Calculated properties

With r²SCAN-D4//ωB97X-D3(BJ), we obtain for the gas-phase ion-pair formation e⁻ + NbF5(OMe2) → NbF4(OMe2)⁺ + F⁻ + e⁻ (remark: not checked against measurements) a reaction threshold energy from thermochemistry at 0 K of 9.09 eV.

With CCSD(T)//ωB97X-D3(BJ), we obtain for the process NbF₅(NH₃)(g) + e⁻ → NbF₄(NH₃)(g) + F⁺(g) + 2e⁻ (remark: not checked against measurements) a reaction threshold energy from thermochemistry at 0 K of 22.82 eV.

With B2GP-PLYP-D3(BJ)//ωB97X-D3(BJ), we obtain for dissociative ionization of gaseous Mn(CF₃)(CO)₄ to Mn(CO)₄⁺ + CF₃ + 2e⁻ by electron impact (remark: not checked against measurements; a ground state's spin is unsure) a reaction threshold energy from thermochemistry at 0 K of 10.66 eV.

With B2GP-PLYP-D3(BJ)//ωB97X-D3(BJ), we obtain for the gas-phase dissociative ionization e⁻ + IrCp(NCMe) → Ir(NCMe) + Cp⁺ + 2 e⁻ (NCMe: acetonitrile) (remark: not checked against measurements) a reaction threshold energy from thermochemistry at 0 K of 13.18 eV.

Calculations on the gas-phase ion-pair formation e⁻ + Hf(NMe2)3(NSi2H6) → Hf(NMe2)3⁺ + NSi2H6⁻ + e⁻ with ωB97M-V//ωB97X-D3(BJ) (remark: not checked against measurements) yield a reaction threshold energy from thermochemistry at 0 K of 7.46 eV.

With PBE0-D3(BJ)//ωB97X-D3(BJ), we obtain for the gas-phase dissociative ionization e⁻ + LaCl3(PMe3) → LaCl3 + PMe3⁺ + 2 e⁻ (remark: not checked against measurements) a reaction threshold energy from thermochemistry at 0 K of 8.91 eV.

Calculations on the gas-phase dissociative electron attachment e⁻ + SeMe(OtBu) → SeMe + OtBu⁻ with PBE0-D3(BJ)//ωB97X-D3(BJ) (remark: not checked against measurements) yield a reaction threshold energy from thermochemistry at 0 K of 0.52 eV.

With CCSD(T)//ωB97X-D3(BJ), we obtain for the gas-phase ion-pair formation e⁻ + HfCl2(OMe)2 → HfCl(OMe)2⁺ + Cl⁻ + e⁻ (remark: not checked against measurements) a reaction threshold energy from thermochemistry at 0 K of 8.32 eV.